Calculated properties

According to PBEsol, VRhGa [I4mm, no. 107] has a bulk resistivity × MFP, directional mean of 11.32 10⁻¹⁶ Ω m², an in-plane ρ0 × λ (⊥ c) of 14.77 10⁻¹⁶ Ω m², a c-axis resistivity–mean free path product of 7.721 10⁻¹⁶ Ω m², a ν_VRH of 0.331, a polycrystalline longitudinal elastic wave velocity vl of 5.769 km s⁻¹ and a transverse elastic wave velocity in the polycrystal of 2.899 km s⁻¹.